reaction of Si(NH$_2$)(OCH$_3$)$_3$ with NH$_3$ to form Si(NH$_2$)$_2$(OCH$_3$)$_2$ and CH$_3$OH in the gas phase
functional: ωB97X-D3(BJ)
length of the reacting Si–O bond in the first reactant: 1.63 angstrom
MBO of the reacting Si–O bond in reactant 1: 1.22
net charge on the Si atom in reactant 1 by Hirshfeld partitioning: 0.53 e
H–N bond length (reacting bond, second reactant): 1.01 angstrom
H–N Mayer bond order in the second reactant (reacting bond): 1.00

the first transition state in the aqueous cleavage of the Si-O bond of SiF3-OSi(OH)3 (a cluster model of SiO2) by HF, 1 further explicit water, etchant at 1 mol/L, associative path; at this point: Si-F forms and H transfer
functional: B3LYP-D4/C-PCM
Si–O(leaving group) distance: 1.599 angstrom
imaginary frequency magnitude: 248 cm⁻¹
incipient Si–F bond length: 2.215 angstrom
angle between the forming bond and the leaving-group bond: 83 °

first transition state in the aqueous cleavage of the Si-O bond of Si(OH)2-O in the ring Si(OH)2O(SiH2O)2 (a cluster model of strained SiO2) by OH⁻ with N(CH3)4⁺, 3 further explicit waters, etchant at 1 mol/L, its parts already together, associative path; at this point: Si-O forms and 2 H transfers
functional: B3LYP-D4/C-PCM
Si–O(leaving group) distance: 1.676 angstrom
imaginary frequency magnitude: 230 cm⁻¹
incipient Si–O bond length: 2.118 angstrom
angle between the forming bond and the leaving-group bond: 84 °

the second transition state in the aqueous cleavage of the Si-O bond of Si(OH)3-OSi(OH)3 (a cluster model of SiO2) by HF, no further explicit waters, etchant at 1 mol/L, associative path; at this point: Si-O breaks and H transfer
functional: B3LYP-D4/C-PCM
Si–O(leaving group) distance: 2.543 angstrom
imaginary frequency magnitude: 96 cm⁻¹